Calculated properties

## amorphous InGaZnO_x (In/Ga/Zn molar ratio 1/4/1), O atom (bonded to 1 In, 1 Ga and 1 Zn; 3.29 Å from the defect) at an O vacancy holding one H (charge -1; as H on metal; the missing O was bonded to 1 In and 2 Ga; nearest metals Ga at 1.8 Å, Ga at 2.0 Å, In at 2.5 Å, Zn at 3.3 Å and Ga at 3.4 Å)
r²SCAN results
remark: not checked against measurements; a learned potential made the glass; it may ionize in a larger cell; metals trap two of the electrons, and in HSE06 such forms are almost never as stable as charge +1; without the cell's charged background, about 0.2 eV higher per unit of positive charge; with the core hole its sign may differ
O 1s binding energy shift without final-state effects, relative to the O average in the defect-free film: -0.83 eV
ΔEB(O 1s, initial state) with respect to the same site in the defect-free cell: -0.23 eV

## β-gallium oxide, Li substitutional on Ga (Li_Ga), charge +1, spin 3/2, on the Ga site with 4 O at a mean 1.84 Å, about Cs symmetry, nucleus: Ga with 6 O at 1.93 to 2.06 Å, 4.39 Å from the atom with the most spin, mean of 2 alike
PBEsol on HSE06 geometries results
remark: the ground state is unsure; the isotropic part lacks core polarization
gallium-69 contact hyperfine constant: -19.6 MHz
axial hyperfine coupling constant b of ⁶⁹Ga (with A∥ = a + 2b): -0.19 MHz

## Ga-Zn-O in the amorphous phase (Ga:Zn at. ratio 5:1), O atom (bonded to 2 Ga and 1 Zn; 2.61 Å from the defect) at interstitial H (charge -1; as H on metal; nearest metals Ga at 1.5 Å, Zn at 2.1 Å, Ga at 2.5 Å, Ga at 2.8 Å and Ga at 2.9 Å)
HSE06 on r²SCAN geometries results
remark: such values missed their lab check; a learned potential made the glass; usually not the lowest form at this charge
¹⁷O quadrupole coupling constant (C_Q): 6.06 MHz

## C [Fd-3m], Au on C's site, charge 0, spin 3/2, about Td symmetry, nucleus: Au with 4 C at 1.91 Å, part of the defect and with the most spin
DD-PBE0 on HSE06 geometries results
remark: transition-metal guests' couplings missed their lab check; the orbital term is left out, and may be large
A_iso(¹⁹⁷Au): -74.2 MHz
b(¹⁹⁷Au) (A∥ = A_iso + 2b): 0.00 MHz

## A-lanthanum oxide, C substitutional on O (C_O), net spin 2 μB at charge 0 and 1 μB at charge -1
HISS results
remark: the host also self-traps holes; such values missed their lab check
Eem for hole capture at q = -1 (vertical, if radiative): 2.92 eV
vertical excitation energy from the VBM to the defect level, initial charge state 0: 4.48 eV

## alpha-cristobalite SiO2 (101) surface, single silanol coverage 4.9 /nm², reaction O-V(NMe2)3* → O-VH(NMe2)2* + MeN=CH2 (β-hydride elimination; following O-H* + V(NMe2)4 → O-V(NMe2)3* + HNMe2; the grafted V is bonded to one O of the surface), 1.63 nm² cell
rev-vdW-DF2//r²SCAN+rVV10 results
remark: not checked against measurements; the initial surface has a lower form; the reference surface isn't in its lowest form
ΔE to the non-interacting products (reaction energy): 2.05 eV
energy of reaction to the separated products, best of the sites examined: 1.93 eV
ΔE_rxn (adsorbed products, before desorption): 1.24 eV

## bare (1-102)-oriented α-Al2O3 surface, etch step COF2(g) → COF (on 1 Al and 1 O) + F (on 1 Al) (COF2 breaking its C-F bond), 1.22 nm² cell
r²SCAN+rVV10 results
remark: charges from the smooth valence density
total Bader charge Q of the gas-derived atoms in the adsorbed-product structure: -0.34 e

## In-Zn-O in the amorphous phase (In:Zn at. ratio 2:1), Zn atom (bonded to 5 O; 3.46 Å from the defect) at interstitial H (charge -1; as H on metal; nearest metals In at 1.9 Å, In at 2.0 Å, In at 2.2 Å, In at 3.0 Å and Zn at 3.3 Å)
HSE06 on r²SCAN geometries results
remark: such values missed their lab check; a learned potential made the glass; usually not the lowest form at this charge; includes a lasting rearrangement of the glass
⁶⁷Zn NMR quadrupolar coupling parameter C_Q: 9.9 MHz

## HI adsorbed on the I-precovered (4.9 nm⁻²), Al/Rh-terminated RhAl(110) surface, 1.01 nm² cell
r²SCAN+rVV10//rev-vdW-DF2 results
remark: the same calculation in rev-vdW-DF2 missed its lab check on clean surfaces; an adsorbed state may be short-lived
binding energy to the surface (negative if bound): -0.35 eV

## purple plague [Fm-3m], argon trapped by the gold vacancy, Ar next to 8 Al
PBEsol on rescaled r²SCAN geometries results
remark: not checked against measurements
Eb of interstitial Ar to the vacancy (no ZPE, Eb > 0 for attraction): 1.80 eV
vacancy trap binding energy for the argon interstitial (attraction positive, r2SCAN ZPVE included): 1.81 eV

## chlorine incorporated in place of oxygen in an amorphous oxide of In, Ga and Zn in the atomic ratio 5:1:6, at an O site originally bonded to In at 2.14 Å, In at 2.20 Å, In at 2.21 Å
HISS results
remark: a learned potential made the glass; not checked against measurements; one site in one model; includes a lasting rearrangement of the glass
Fermi level, counted upwards from the conduction band minimum, at which the ion takes two electrons and parts into a neutral O vacancy and a distant ion (charge +1): 0.10 eV

## C-substituted AlN (P63mc, Al-site dopant fraction 6.25%, dopant concentration 3.0×10²¹ cm⁻³), periodic array of neutral dopants, at the undoped r2SCAN lattice, site symmetry m, no spin-orbit coupling
TASK on r²SCAN geometries results
remark: not checked against measurements
CBM weight on C: 14 %
conduction band edge spin splitting (minority minus majority): 0.086 eV